Computed values

elementary step MoO2I2* + B* → MoO2I* + BI* on Mo(321)
functional: optB88-vdW//rev-vdW-DF2
remark: this method puts whole depositions too far uphill
ΔE_rxn (species adsorbed separately): 1.29 eV

amorphous TiO2 with 4.1 OH per nm², reaction O-H* + MoO2Cl2 → O-MoOCl2(OH)*, 1.46 nm² cell
functional: r2SCAN+rVV10
remark: this method missed its lab check on barriers; a lower path may exist; one patch of a glass that a learned potential made
E_TS − E_IS, with the adsorbed state as initial state (IS): 1.38 eV
saddle-point energy relative to the isolated reactants: -0.01 eV

single O atom inserted into amorphous W2N, before zero-point correction, for one supercell, atom in its lowest-energy position 2.05 Å, 2.10 Å, 2.11 Å and 2.17 Å from four nearby W atoms
functional: RPBE on rescaled r2SCAN geometries
remark: not checked against measurements; a cell of the glass isn't fully settled; a learned potential made the glass
dissolution energy per atom from gaseous triplet O2 at the most stable site: -2.85 eV

As-for-Si substitution at the Σ5 (310)[001] STGB of fluorite NiSi2, solute replacing Si at 0.9 Å from the GB plane, coverage of 1 atom per 0.92 nm²
functional: r2SCAN
remark: not checked against measurements
solute segregation energy, referenced to a substitutional site in bulk NiSi2 (negative values favour segregation): -0.44 eV

an isolated pair of neutral Sc and Cr atoms, lowest electronic state found, relative to the separate atoms
functional: scalar-relativistic MP2
remark: not checked against measurements; less sure, as one determinant describes the pair poorly
pair potential V(r) at r = 1.6 Å: 0.879 eV

diamond cubic silicon, Ge_{Si}-Li_{i} associate, charge +1, atom: Si with 3 Si at 2.35 to 2.39 Å, 1 Ge at 2.44 Å and 1 Li at 2.76 Å, 2.4 Å from the defect
functional: r2SCAN ΔSCF
remark: such values missed their lab check; one k-point can split like atoms by about 0.3 eV; the frozen core may make Si's shifts 10 to 20% too large
ΔBE(Si 2p) vs. defect-free bulk: 0.44 eV
initial-state contribution to the Si 2p core-level shift relative to the perfect crystal: 0.49 eV
screening contribution to the Si 2p binding-energy shift with respect to the pristine crystal: -0.05 eV

bixbyite indium(III) oxide in Ia-3, O_{i}, charge -1, spin 1/2, about C1 symmetry, nucleus: O with 4 In at 2.14 to 2.21 Å, 2.67 Å from the atom with the most spin
functional: HSE06
remark: this charge is never the stable one
smallest-magnitude principal value of the ¹⁷O hyperfine tensor: -1.87 MHz
¹⁷O principal hyperfine coupling constant (middle by magnitude): -2.09 MHz
¹⁷O HFC principal value A_ii (greatest in magnitude): -25.5 MHz
core spin-polarisation contribution to A_iso(¹⁷O): 6.46 MHz

amorphous SiO2 with a surface OH concentration of 4.1 per nm², reaction O-H* + O-SiHCl2* → (O)2SiHCl* + HCl (later ligand exchange; following O-H* + SiHCl3 → O-SiHCl2* + HCl; the grafted Si is bonded to one O of the surface), periodic surface cell, 1.45 nm²
functional: HSE06-D3(BJ)//r2SCAN+rVV10
remark: not checked against measurements; one patch of a glass that a learned potential made
net reaction energy to the desorbed, separated products: 0.38 eV
surface reaction energy excluding product desorption: 0.01 eV
energy cost of desorbing the gaseous product from the surface: 0.37 eV

amorphous In-Ga-Zn-O (In:Ga:Zn = 1:1:2), O atom (bonded to 2 Ga and 1 Zn; 3.12 Å from the defect) at an O vacancy (charge 0; the missing O was bonded to 1 In, 1 Ga and 1 Zn; nearest metals Ga at 1.4 Å, In at 1.8 Å, Zn at 2.4 Å, Zn at 3.2 Å and Zn at 3.3 Å)
functional: LAK on r2SCAN geometries
remark: such values missed their lab check; a learned potential made the glass
nuclear quadrupole coupling constant C_Q of ¹⁷O: 4.34 MHz

H-occupied O vacancy in amorphous Ga-Zn oxide with Ga:Zn = 1:1
functional: HISS
remark: a learned potential made the glass; not checked against measurements
standard deviation of the per-H reaction energy for H uptake by the vacancy from H2 gas across sites, charge state 0 when empty, +1 when filled, E_F at the conduction band minimum: 0.32 eV
standard deviation of the per-H reaction energy for H uptake by the vacancy from H2 gas across sites, charge state +2 when empty, +1 when filled, E_F at the conduction band minimum: 0.65 eV

wurtzite cadmium sulphide, Sb_{S}
functional: HSE06
remark: a further charge may be stable; not checked against measurements
highest stable charge state: 3 e
lower end of the stable charge-state range: -1 e

interstitial H in amorphous InGaZnO4 of low density (4.75 g/cm³), 168-atom sample no. 2, Fermi level at the conduction band minimum, against ½H2
functional: DD-PBE0
remark: a learned potential made the glass; not checked against measurements; includes a lasting rearrangement of the glass
defect formation energy at the lowest-energy site (q = -1, OH beside two trapped electrons): -1.18 eV

Si3Ge (P-4m2) with Al on 2.08% of the Si sites (7.5×10²⁰ cm⁻³), ordered alloy, periodic array of neutral dopants, site beside 2 Si and 2 Ge, at the undoped r2SCAN lattice, site symmetry mm2, no spin-orbit coupling
functional: r2SCAN
remark: not checked against measurements; another form is close in energy, and other methods may prefer it
penetration of the Fermi level into the valence band of the impurity-free host with as many holes in a uniform negative background: 0.284 eV

ferroelectric Pca2_1 Hf0.5Zr0.5O2(001) film sandwiched between Ti-terminated TiN(111) electrodes under short-circuit conditions, 8 cation planes thick, ordered alloy, rock-salt TiN strained to fit the film, abrupt single-domain model, polarization counted from cubic fluorite, with 1 O removed for each outermost cation at its top interface, polarized toward the top interface
functional: r2SCAN+rVV10
remark: the same calculation in HSE06 missed its lab check; a band edge is near the Fermi level in r2SCAN+rVV10, so carriers may spill into the film
E_C − E_F at the interface that the polarisation points away from: 0.82 eV
electron barrier height for polarization directed toward the interface: 0.16 eV
p-type Schottky barrier with polarisation pointing away from the interface: 3.75 eV
Φ_p (P pointing toward the interface): 4.42 eV

InGaZnO4:Zr (R3m, 11.1% substitution on the Ga site, [Zr] = 1.4×10²¹ cm⁻³), host crystal with unmixed Ga and Zn layers at its undoped r2SCAN lattice constants, regularly spaced neutral dopants, without spin-orbit effects
functional: r2SCAN
remark: not checked against measurements
M_rms·V_cell for dopant scattering of electrons (q = 0.73 Å⁻¹, states 1.51 eV from E_c): 50 eV Å³

amorphous In-Ga-Zn-O (In:Ga:Zn = 1:2:1), O atom (bonded to 4 Zn; to 3 Zn without the defect; 2.99 Å from the defect) at an O vacancy holding one H (charge -1; as H on metal; the missing O was bonded to 1 In, 2 Ga and 1 Zn; nearest metals Zn at 1.8 Å, In at 2.2 Å, Ga at 2.4 Å, Ga at 3.1 Å and Zn at 3.4 Å)
functional: r2SCAN
remark: not checked against measurements; a learned potential made the glass; it may ionize in a larger cell; metals trap two of the electrons, and in HSE06 such forms are almost never as stable as charge +1; without the cell's charged background, about 0.2 eV higher per unit of positive charge; with the core hole its sign may differ
initial-state O 1s core-level shift (CLS) from the mean O binding energy in the defect-free film: -0.21 eV
change in the atom's initial-state O 1s binding energy on introducing the defect: 0.51 eV

initially bare Ir(111), after adsorbing 7.9 N per nm², 0.76 nm² cell
functional: r2SCAN+rVV10
remark: from a provisional projection
mean N-Ir ICOHP (added N bonded to 3 Ir, in an hcp hollow): -4.88 eV
mean N-Ir bond order ICOBI (added N bonded to 3 Ir, in an hcp hollow): 0.69

copper (Cu) in Fm-3m, 1/6[11-2](111) slip, biaxially stretched by 2% in the plane
functional: r2SCAN
modulus of the Burgers vector for this slip: 1.489 Å

the gas-phase ligand exchange TaF5 + BCl3 → TaClF4 + BCl2F
functional: transition-state theory with Eckart tunneling on r2SCAN-D4//ωB97X-D3(BJ)
remark: not checked against measurements; overstated, as the saddle lies below the reactants
decadic logarithm of the reaction rate constant in cm³ per molecule per second at 100 °C in the high-pressure limit: -11.2
decadic logarithm of the reaction rate constant in cm³ per molecule per second at 200 °C in the high-pressure limit: -11.9
decadic logarithm of the reaction rate constant in cm³ per molecule per second at 300 °C in the high-pressure limit: -12.4
decadic logarithm of the reaction rate constant in cm³ per molecule per second at 400 °C in the high-pressure limit: -12.7

the reaction CF3C(O)2CHC(CF3)O* → hfac* + O* on Rh(211), hfac: hexafluoroacetylacetonate
functional: optB88-vdW//rev-vdW-DF2
remark: not checked against measurements
ΔE_rxn (species adsorbed separately): -0.87 eV

fragmentation of gaseous Ir(O2CH)2 into Ir(O2CH) and O2CH⁻ upon electron capture
functional: r2SCAN-D4//ωB97X-D3(BJ)
remark: not checked against measurements; a ground state's spin is unsure
E_th (thermochemical, 0 K): 1.72 eV

the reaction 3 Ir(Me-amd)(CO)2(g) + 5 SiH3N(CH3)2(g) → Ir3Si5(s) + 3 CH3CHNCH3(g) + 5 CH3NCH2(g) + 3 HCN(g) + 6 CO(g) + 23/2 H2(g), Me-amd: N,N'-dimethylacetamidinate
functional: CCSD(T) with measured sublimation enthalpies and rev-vdW-DF2's formation energy of the solid
reaction enthalpy at 298 K: 7.12 eV

gas-phase reaction AlH2I → AlHI + H
functional: CCSD(T)//PBE0-D3(BJ)
remark: not checked against measurements
bond strength as the dissociation enthalpy at T = 298 K: 346.2 kJ mol⁻¹

decomposition of chemisorbed or physisorbed CH2CHN to surface-bound CHCHN and H on Al/Ni-terminated NiAl(110)
functional: rev-vdW-DF2
remark: this method missed its lab check
E_TS − E_IS, with the adsorbed reactant as initial state: 0.76 eV

hydroxylated monoclinic ZrO2(-111), with 4.5 bridging OH per nm², tetrakis(dimethylamido)hafnium adsorbed on a full inhibitor layer of butylphosphonic acid (bound by BuPO3H2 + OH* → PC4H10O3* + H2O; 4.5 per nm²), less one molecule per cell,, 1.33 nm² cell
functional: HSE06-D3(BJ)//r2SCAN+rVV10
remark: not checked against measurements; the reference layer relaxed to a lower form
molecular adsorption energy, E(surface + molecule) − E(surface) − E(molecule): -0.90 eV

amorphous In-Ga-Zn-O (In:Ga:Zn = 3:1:2), In atom (with a share of the trapped electrons; neighbours O at 2.22, 2.30, 2.31 and 2.42 Å; nearest metal Ga at 2.57 Å; 2.07 Å from the defect) at an O vacancy holding one H (charge -1; as H on metal; the missing O was bonded to 2 In, 1 Ga and 1 Zn; nearest metals Ga at 1.9 Å, Zn at 1.9 Å, In at 2.1 Å, In at 2.3 Å and In at 3.7 Å)
functional: r2SCAN
remark: not checked against measurements; a learned potential made the glass; metals trap two of the electrons, and in HSE06 such forms are almost never as stable as charge +1; without the cell's charged background, about 0.2 eV higher per unit of positive charge; with the core hole its sign may differ
initial-state In 1s core-level shift (CLS) from the mean In binding energy in the defect-free film: 0.62 eV
change in the atom's initial-state In 1s binding energy on introducing the defect: -0.26 eV

dissociative ionization of gaseous SnCl3(OH) by electron impact to give SnCl3 + OH⁺ + 2 e⁻
functional: PBE0-D3(BJ)//ωB97X-D3(BJ)
remark: not checked against measurements
E_th (thermochemical, 0 K): 16.39 eV

β-Si3N4 in P63/m, interstitial H next to interstitial O, net spin 1 μB at charge -2 and 0 μB at charge -3, in a metastable form at charge -2
functional: HISS
remark: one charge is never the lowest (negative U); the pair isn't bound at some charges; such barriers missed their lab check, and real ones can be far lower
classical activation energy for electron capture at charge -2, from the CC diagram: 0.34 eV
ΔE_b for e⁻ capture (Marcus), initial charge state -2: 0.39 eV
ΔE_b for h⁺ capture (Marcus), initial charge state -3: 0.26 eV

an extra O atom in amorphous Ir45Ta55, in one cell, at the most stable site, with nearby atoms Ta 2.10, Ta 2.12, Ta 2.12, Ta 2.29, Ta 2.34 Å away
functional: r2SCAN
remark: a learned potential made the glass
Bader charge on O: -1.33 e
approximate partial volume of O: 2.9 Å^3
largest single-atom displacement in the host matrix (species: Ir): 0.22 Å

Si0.5Ge0.5(100)-(2×1), with one H on each dimer atom, O atom (in CH3O2; bonded to H and C) of reacted HCOOH (turned into CH3O2 (with H from the slab, on Si)), coverage 0.82 per nm²
functional: PBEsol ΔSCF on r2SCAN+rVV10 geometries
remark: not checked against measurements; one random arrangement of the alloy; other products may be lower
ΔE_B(O 1s) referenced to gas-phase HCOOH (O bonded to H and C): -3.36 eV

peroxide defect (q = +2) formed by hole self-trapping in amorphous Ga-Zn oxide with Ga:Zn = 5:1, on atoms within a few Å of an O site at the top of the valence band, originally bonded to Ga at 1.75 Å, Ga at 1.79 Å, Fermi level at the conduction band minimum, against the perfect film
functional: HISS
remark: a learned potential made the glass; not checked against measurements, and a related check on crystals missed; one site in one model
E_form, charge state +2: 6.01 eV

association complex formed by Rh(CH2CHCH2)3 and Al(CH3)2Cl in the gas phase before they exchange ligands to yield Rh(CH2CHCH2)2Cl and Al(CH2CHCH2)(CH3)2, spin singlet
functional: ωB97X-D3(BJ)
entropy relative to the separated reactants at 298 K and 1 bar: -205.4 J/(mol K)
r_Rh–Al (extra reactant–reactant bond): 2.73 Å
Rh–Al Mayer BO (additional inter-reactant bond): 0.19
overall charge on the first reactant's atoms by Hirshfeld (stockholder) partitioning: 0.40 e